In₂Mg₄N (I4₁/amd) by DFT (LDA) => density of states within about 0.4 eV of the Fermi level 0.183 states/eV per atom
ordered Mg₀.₂Cd₀.₈S₀.₆Te₀.₄(100) surface (I-4m2), 4.3 Å thin film by TM => ionization energy 5.48 eV
Ga₂GeSe (I-42d) by HISS => calculated band gap 1.44 eV
BaPtAl2 (Cmcm), (001) surface, 14.6 Å film by DFT-PBEsol => surface energy 1.07 J/m2